First-principles data

According to r2SCAN+rVV10, cation-codoped polar orthorhombic ZrO₂ containing Si (3.12% of cation sites) and Sn (3.12% of cation sites) (fully relaxed, single Zr₃₀SiSnO₆₄ SQS) has an effective CN of Si of 4.9, a mean bond length around Si of 1.783 Å, an effective CN of Zr of 6.5, a mean bond length around Zr of 2.137 Å, an effective CN of Sn of 6.1 and a mean bond length around Sn of 2.085 Å.